r²SCAN+U predicts that Sc3CrO6 (R-3) has a total magnetic moment per atom of 0.30 Bohr magnetons per atom.

DFT-r2SCAN gives Cd2Ru2O7 (Fd-3m) a total magnetic moment per atom of 0.00 Bohr magnetons per atom.

r²SCAN+U+rVV10 predicts that RbVCl3 (P63/mmc) has a total magnetic moment per atom of 0.00 Bohr magnetons per atom.

r²SCAN+U gives V5O12 (C2) a total magnetic moment per atom of 0.00 Bohr magnetons per atom.

DFT-r2SCAN gives MnFe7 (I4/mmm) a total magnetic moment per atom of 2.79 Bohr magnetons per atom.

r²SCAN+U gives melilite-type Sr2MnGe2O7 a total magnetic moment per atom of 0.00 Bohr magnetons per atom.

DFT-r2SCAN gives LiCa3OsO6 (R-3c) a total magnetic moment per atom of 0.00 Bohr magnetons per atom.

r²SCAN+U predicts that BaVSi2O7 (Cmcm) has a total magnetic moment per atom of 0.00 Bohr magnetons per atom.